Calculated properties

r2SCAN gives Rb10Au4O3 [No. 139] a Rb–O nearest-neighbor distance of 2.64 Å and a Rb–Au nearest-neighbor distance of 3.53 Å.

r2SCAN predicts that Cs6Au5H [No. 12] has a Cs–H nearest-neighbor distance of 3.37 Å and a Cs–Au nearest-neighbor distance of 3.57 Å.

r2SCAN predicts that Y2Ru2In [No. 127] has a nearest-neighbour Ru–Ru distance of 2.47 Å, a Ru–In nearest-neighbor distance of 2.80 Å and an Y–Ru nearest-neighbor distance of 2.91 Å.

r2SCAN predicts that FeNi12Si3 [No. 123] has a nearest-neighbour Ni–Ni distance of 2.44 Å, a Ni–Si nearest-neighbor distance of 2.45 Å and a Fe–Ni nearest-neighbor distance of 2.46 Å.

r2SCAN+U+rVV10 predicts that ordered K0.5Li0.5FeBr4 [No. 147] has a Fe–Br nearest-neighbor distance of 2.35 Å, a Li–Br nearest-neighbor distance of 2.71 Å and a K–Br nearest-neighbor distance of 3.74 Å.

r2SCAN+rVV10 predicts that C2H2Cu3I2N3 [No. 13] has a C–H nearest-neighbor distance of 1.08 Å, a C–N nearest-neighbor distance of 1.32 Å, a Cu–N nearest-neighbor distance of 1.84 Å, a nearest-neighbour Cu–Cu distance of 2.57 Å and a Cu–I nearest-neighbor distance of 2.59 Å.

r2SCAN gives NaYMgWO6 [No. 4] a W–O nearest-neighbor distance of 1.82 Å, a Mg–O nearest-neighbor distance of 2.05 Å, an Y–O nearest-neighbor distance of 2.25 Å and a Na–O nearest-neighbor distance of 2.30 Å.

r2SCAN+rVV10 predicts that Ba2Sr3As4 [No. 14] has a nearest-neighbour As–As distance of 2.55 Å, a Sr–As nearest-neighbor distance of 3.06 Å and a Ba–As nearest-neighbor distance of 3.23 Å.

r2SCAN predicts that Ca2Pt4Si3Sb [P-4m2] has a Pt–Si nearest-neighbor distance of 2.38 Å, a Pt–Sb nearest-neighbor distance of 2.60 Å and a Ca–Pt nearest-neighbor distance of 3.25 Å.

r2SCAN predicts that K2SnF6 [P-3m1] has a Sn–F nearest-neighbor distance of 1.97 Å and a K–F nearest-neighbor distance of 2.76 Å.

r2SCAN+rVV10 gives TlPb3Br7 [C2/m] a Pb–Br nearest-neighbor distance of 2.98 Å and a Tl–Br nearest-neighbor distance of 3.28 Å.

r2SCAN predicts that LiBi3O4Cl2 [No. 38] has a Li–O nearest-neighbor distance of 2.05 Å, a Bi–O nearest-neighbor distance of 2.23 Å and a Bi–Cl nearest-neighbor distance of 3.23 Å.

r2SCAN gives CaIr6Si4 [No. 187] an Ir–Si nearest-neighbor distance of 2.40 Å and a Ca–Si nearest-neighbor distance of 3.04 Å.

r2SCAN gives CaMg2Sn2 [No. 139] a nearest-neighbour Sn–Sn distance of 2.82 Å, a Mg–Sn nearest-neighbor distance of 2.88 Å and a Ca–Sn nearest-neighbor distance of 3.58 Å.

r2SCAN gives Cu(O2)(SeO3) [P212121] a nearest-neighbour O–O distance of 1.22 Å, a Se–O nearest-neighbor distance of 1.71 Å and a Cu–O nearest-neighbor distance of 1.85 Å.

r2SCAN gives YFe2AlC [No. 63] a Fe–C nearest-neighbor distance of 1.82 Å, a Fe–Al nearest-neighbor distance of 2.45 Å and an Y–C nearest-neighbor distance of 2.60 Å.

r2SCAN gives Rh4SnSb3 [Pm] a Rh–Sb nearest-neighbor distance of 2.59 Å and a Rh–Sn nearest-neighbor distance of 2.63 Å.

r2SCAN gives Sc6MgTe2 [No. 189] a Sc–Mg nearest-neighbor distance of 2.84 Å and a Sc–Te nearest-neighbor distance of 2.96 Å.

r2SCAN predicts that Sr4CuTi3O12 [No. 229] has a Ti–O nearest-neighbor distance of 1.94 Å, a Cu–O nearest-neighbor distance of 1.95 Å and a Sr–O nearest-neighbor distance of 2.75 Å.

r2SCAN+rVV10 gives ThPoO [No. 129] a Th–O nearest-neighbor distance of 2.41 Å and a Th–Po nearest-neighbor distance of 3.36 Å.

r2SCAN+rVV10 predicts that C3H3N7O3 [P-1] has a H–N nearest-neighbor distance of 1.03 Å, a C–H nearest-neighbor distance of 1.09 Å, a nearest-neighbour N–N distance of 1.12 Å, an O–N nearest-neighbor distance of 1.20 Å and a C–N nearest-neighbor distance of 1.32 Å.

r2SCAN+rVV10 gives C7H5O2Cl [P-1] a H–O nearest-neighbor distance of 1.02 Å, a C–H nearest-neighbor distance of 1.08 Å, a C–O nearest-neighbor distance of 1.24 Å, a nearest-neighbour C–C distance of 1.38 Å and a C–Cl nearest-neighbor distance of 1.74 Å.

r2SCAN gives Ba3ZnAl4 [No. 59] a Zn–Al nearest-neighbor distance of 2.63 Å and a Ba–Zn nearest-neighbor distance of 3.25 Å.

r2SCAN+U predicts that PbCuHgO4 [No. 74] has a Cu–O nearest-neighbor distance of 1.99 Å, a Pb–O nearest-neighbor distance of 2.17 Å and a Hg–O nearest-neighbor distance of 2.23 Å.

r2SCAN gives MgNbRhIr [No. 216] a Mg–Ir nearest-neighbor distance of 2.72 Å, a Mg–Rh nearest-neighbor distance of 2.72 Å and a Nb–Rh nearest-neighbor distance of 2.72 Å.

r2SCAN+rVV10 gives Rb3PaPu2S6 [No. 12] a Pa–S nearest-neighbor distance of 2.77 Å, a Pu–S nearest-neighbor distance of 2.85 Å and a Rb–S nearest-neighbor distance of 3.30 Å.

r2SCAN gives Hf3ZrZnGa11 [No. 99] a nearest-neighbour Ga–Ga distance of 2.79 Å, a Hf–Ga nearest-neighbor distance of 2.79 Å, a Hf–Zn nearest-neighbor distance of 2.79 Å and a Zr–Ga nearest-neighbor distance of 2.79 Å.

r2SCAN predicts that Sc4HfAs5 [Immm] has a Hf–As nearest-neighbor distance of 2.71 Å and a Sc–As nearest-neighbor distance of 2.71 Å.

r2SCAN+U+rVV10 gives LiMn3Al2O6(OH)6 [C2/m] an O–H nearest-neighbor distance of 0.97 Å, an Al–O nearest-neighbor distance of 1.88 Å, a Mn–O nearest-neighbor distance of 1.88 Å and a Li–O nearest-neighbor distance of 2.06 Å.

r2SCAN gives Hf2ZrC3 [No. 62] a Hf–C nearest-neighbor distance of 2.32 Å and a Zr–C nearest-neighbor distance of 2.33 Å.

r2SCAN gives MnPdSi [No. 62] a Pd–Si nearest-neighbor distance of 2.35 Å and a Mn–Si nearest-neighbor distance of 2.58 Å.

r2SCAN predicts that TiRh2Au [P4/mmm] has a Rh–Au nearest-neighbor distance of 2.73 Å and a Ti–Rh nearest-neighbor distance of 2.73 Å.